Computed values

crystal & system & method & remark & initial-state Ga 1s core-level shift (CLS) from the mean Ga binding energy in the defect-free film [eV] & initial-state gallium 1s core-electron binding energy minus that of the same atom without the defect [eV] \\
\hline
InGaZnO$_{4}$ (amorphous) & Ga atom (with a share of the trapped electrons; neighbours O at 1.88, 1.89 and 1.91 Å; nearest metal In at 2.79 Å; 3.29 Å from the defect) at interstitial H (charge -1; as a hydroxyl; nearest metals Ga at 2.6 Å, Zn at 2.6 Å, Zn at 2.8 Å, In at 2.9 Å and In at 3.1 Å) & r2SCAN & not checked against measurements; a learned potential made the glass; metals trap two of the electrons, and in HSE06 such forms are almost never as stable as charge +1; without the cell's charged background, about 0.2 eV higher per unit of positive charge; with the core hole its sign may differ & -0.01 & 0.08 \\